Computed values

* VCo2Ga3(110) surface in #123, 3.9 Å film: r2SCAN density of states within about 0.2 eV of the Fermi level 0.755 states/eV per atom
* Pb5SnSe6 in #38: HSE06 calculated smallest direct gap 1.179 eV
* TiAl6 in #12, neutral titanium monovacancy (V_Ti), 56-atom cell: r2SCAN mean outward shift of the defect site's first shell of neighbours 0.000 Å, largest shift of a host atom 0.067 Å
* Hf2VS4Te2 in #12: HSE06+D3(BJ) largest spin moment on one atom 1.767 μB
* Mg3Zn2In, (110)-cut slab, about 9 Å thick (on the ordered crystal's own axes): WC (remark: doubtful) density of states within about 0.2 eV of the Fermi level 0.473 states/eV per atom
* Ag2PdF4, (010) film, about 9 Å thick (on the ordered crystal's own axes), with H for the outermost F: LDA electron affinity 5.30 eV
* Co4PtNi(11-20) surface in #191, 8.0 Å film: HSE06 (remark: doubtful: the cells may be in different spin or electronic states, so their differences needn't come from the stated change) net magnetic moment 1.58 μB/atom
* HfTi2MoN4 in P-3m1, (11-20) surface, 5.9 Å film: HISS (remark: doubtful: the cells may differ in a second way, such as a distortion that only some of them made, so their differences needn't come from the stated change) density of states within about 0.2 eV of the Fermi level 0.280 states/eV per atom
* MnNi6Ga in #123: PBEsol+DMFT calculated band gap 0.00 eV
* V6RhCu in #200, neutral rhodium monovacancy (v_Rh), 32-atom cell: r2SCAN density of states within about 0.4 eV of the Fermi level 1.122 states/eV per atom
* Sc3BC3 in P4/mmm, (110) surface, 4.7 Å film: HSE06 electron affinity 3.25 eV
* YRuAl11 in #12: SOGGA density of states within about 0.4 eV of the Fermi level 0.419 states/eV per atom
* Cu4Zn2SnGeSeS3Te4 in Cm: PET-OMat-S (machine-learned potential) transverse speed of sound in a polycrystal 2.086 km/s, elastic Debye temperature 239.3 K
* Ba2MgAl7 in #115: SG4 density of states within about 0.4 eV of the Fermi level 0.305 states/eV per atom
* Cs2PbCrCl6 in #87, bismuth at the lead position (Bi_Pb), 1 in 4: HSE06 spin polarisation near the Fermi level 94.85 %, net spin moment of the cell 17 μB, largest spin moment on one atom 3.736 μB
* TiAu12Ag3 in #123, neutral silver monovacancy (V_Ag) (site 1 of 2), 32-atom cell: r2SCAN density of states within about 0.4 eV of the Fermi level 0.451 states/eV per atom, spin polarisation near the Fermi level 18.80 %, net spin moment of the cell 2.779 μB, largest spin moment on one atom 1.044 μB
* Cs2GeI4 in #139, neutral germanium antisite on the iodine site (Ge_I) (next to 2 Ge), 35-atom cell: DD-RSH-CAM net spin moment of the cell 1 μB, largest spin moment on one atom 0.365 μB
* rock-salt InTe, sodium at the indium position (Na_In), 1 in 16: r2SCAN lattice constant a 6.224 Å, mean distance from the doped site to its 6 nearest neighbours 3.138 Å, change in volume per atom -0.313 %
* NaNiAsO4 in #2, neutral oxygen monovacancy (V_O) (3-fold site), 42-atom cell: N12-SX calculated widest gap near the Fermi level 3.272 eV, calculated gap between filled and empty levels 3.272 eV, net spin moment of the cell 12 μB, largest spin moment on one atom 1.720 μB
* Sc3In2Ga2N7 in R3m, Si substituting for N (site 3 of 7), 4.76% Si: PBEsol calculated gap between filled and empty levels 0.000 eV
* YNbAsO in #129: r2SCAN+rVV10 density of states within about 0.4 eV of the Fermi level 0.410 states/eV per atom
* Au2AgIn2(100) surface in #59, 9.2 Å film: HSE06 density of states within about 0.2 eV of the Fermi level 0.285 states/eV per atom
* CuNb2O6 in #2: PBEsol (remark: not the ground state) bulk modulus 106 GPa
* Zr2Co2Al in #127: SOGGA density of states within about 0.2 eV of the Fermi level 0.989 states/eV per atom
* Sr4NiS6 in #167: PBEsol mean electron effective mass 0.61 m_e
* Ca5InGa2 in #69, neutral indium self-interstitial (In_i), 32-atom cell, from the pure elements: r2SCAN formation energy 0.45 eV
* keatite (SiO2) in P43212: SevenNet-l3i5+D3(BJ) (machine-learned potential) (remark: doubtful: it relaxed to a cell whose proportions differ from the given one's by over 8%) formation energy -2.81 eV/atom; vs experiment: SiO2 (alpha quartz, P3121): formation enthalpy = -910.94 kJ/mol
* Sc6S5 in #12, neutral sulfur self-interstitial (S_i), 33-atom cell, S-rich: r2SCAN formation energy -4.01 eV
* Si2CGe(010) surface in #12, 5.3 Å film: r2SCAN density of states within about 0.2 eV of the Fermi level 0.273 states/eV per atom
* SrPdGa4 in #63: r2SCAN density 6.681 g/cm³, mean distance to the nearest neighbour 2.676 Å, lattice constant a 4.340 Å, lattice constant b 16.02 Å, lattice constant c 6.762 Å, mean distance from Ga to its nearest neighbour 2.639 Å
* InSn3 in #139, lead at the indium position (Pb_In), 1 in 8: GAM (remark: doubtful) substitution energy 0.08 eV
* BiGaO3 in P21/c: SevenNet-0 (machine-learned potential) lowest optical phonon at the zone centre (negative if imaginary) 43.44 cm⁻¹